Calculated properties

A Ga atom (neighbours O at 1.86, 1.88, 1.94 and 2.10 Å; H at 1.63 Å; nearest metal Zn at 3.12 Å; 1.63 Å from the defect) at an O vacancy holding one H (charge +1; as H on metal; the missing O was bonded to 1 In, 2 Ga and 1 Zn; nearest metals Ga at 1.8 Å, In at 2.0 Å, Ga at 2.6 Å, Zn at 3.1 Å and Ga at 3.2 Å) in amorphous InGaZnO_x (In/Ga/Zn molar ratio 3/2/1) was studied in r2SCAN (remark: not checked against measurements; a learned potential made the glass; without the cell's charged background, about 0.2 eV higher per unit of positive charge; with the core hole its sign may differ), where its initial-state Ga 1s core-level shift (CLS) from the mean Ga binding energy in the defect-free film equals 0.21 eV and its initial-state gallium 1s core-electron binding energy minus that of the same atom without the defect equals 0.14 eV.